First-principles data

Compound	Symmetry	Case	Method	Remark	ΔE_sub [eV]
Yb2SnGe2	P4/mbm	Si substituting for Ge, 1 in 12	HSE06	doubtful: it includes the strain energy of another functional's geometry	0.28
TlSbP2S6	P21	Se substituting for S (site 4 of 6), 1 in 24	r²SCAN	-	0.29